[PET-MAD-S 1.6 (machine-learned potential)] Hf4Zr4Mo3WIr4 [P-43m]: bulk modulus = 158 GPa
[DFT (PBEsol)] PtNi3Al4 [#139], Cd dopant on an Al site (Cd_Al), substitution level 1/16: density of states within about 0.4 eV of the Fermi level = 0.451 states/eV per atom
[DFT (PBEsol)] CaPt2AlSi [#129]: formation energy = -1.02 eV per atom
[DFT (r2SCAN)] BaPdNiGa [R3m]: formation energy = -0.49 eV per atom
[vdW-DF3-opt1] La4Y4Sc(100) [#139], t_film = 10.6 Å (remark: doubtful: it includes the strain energy of another functional's geometry): surface energy = 1.13 J/m²
[hybrid DFT (HSE06)] Hf2ZrCo3(110) [#123], t_film = 4.4 Å (remark: doubtful: it includes the strain energy of another functional's geometry): surface energy = 2.26 J/m²
[SevenNet-0 (machine-learned potential)] Mg2BiN [R-3m], neutral Mg-on-Bi antisite, 28-atom cell, from the pure elements: formation energy = -0.56 eV
[DFT (r2SCAN)] Mo8Co5Ir3 [Fmm2]: calculated band gap = 0.00 eV
[hybrid DFT (HSE06)] Zr8N3O2 [#12], Hf dopant on a Zr site (Hf_Zr) (next to 2 N and 2 O), substitution level 1/16: density of states within about 0.4 eV of the Fermi level = 0.361 states/eV per atom
[DFT (PBEsol)] La2PtAuZn4 [#38], Ni dopant on a Pt site (Ni_Pt), substitution level 1/4: density of states within about 0.4 eV of the Fermi level = 0.565 states/eV per atom
[hybrid DFT (HSE06)] RhNbO4(001) [#13], t_film = 7.7 Å: electron affinity = 5.11 eV
[DFT (PBEsol)] Mo5RuAgAl [#25], Sn dopant on an Al site (Sn_Al), substitution level 1/4: substitution energy = 1.06 eV
[PET-OMat-S (machine-learned potential)] Rb3KZn2Sn2 [#6]: formation energy = -0.17 eV per atom
[DFT (PBEsol)] Hf2Zn3 [#63]: calculated band gap = 0.00 eV
[DFT (PBEsol)] Mn2NiAl3 [#123]: density of states within about 0.2 eV of the Fermi level = 0.494 states/eV per atom, spin polarisation near the Fermi level = -29.50 %, shear modulus (Hill average) = 85.85 GPa, Young's modulus (Hill average) = 216.4 GPa, elastic constant C11 = 284.6 GPa, elastic constant C12 = 79.54 GPa
[HSE06+D3(BJ)] HfSe3 [P21/m], Re substituting for Se (site 1 of 3), 1 in 24 (remark: doubtful: it includes the strain energy of another functional's geometry): substitution energy = 2.70 eV
[DFT (r2SCAN)] Nb5Cr4Fe [#123]: formation energy = 0.14 eV per atom
[OFR2] In6Ga2Bi(010) [#12], t_film = 9.4 Å (remark: doubtful): density of states within about 0.2 eV of the Fermi level = 0.456 states/eV per atom
[MACE-MPA-0 (machine-learned potential)] AlGaSiO5 [#36]: transverse speed of sound in a polycrystal = 4.599 km/s, elastic Debye temperature = 713.6 K
[DFT (r2SCAN)] Pd6AgAl2 [#69]: formation energy = -0.55 eV per atom
[PET-OMAD-S (machine-learned potential)] Y2Cu2Ga(100) [#71], t_film = 8.2 Å: surface energy = 1.29 J/m²
[MACE-MPA-0 (machine-learned potential)] CrPd4 [I4/m], (110) surface, 4.3 Å film (remark: not the ground state): surface energy = 1.67 J/m²
[hybrid DFT (HSE06)] PtCd3Ag [#8]: volume = 18.6 Å³ per atom
[r²SCAN+D3(BJ)-ATM] NaH4O2I [#2], Se dopant on an I site (Se_I), substitution level 1/6: net spin moment of the cell = 1 μB, largest spin moment on one atom = 0.507 μB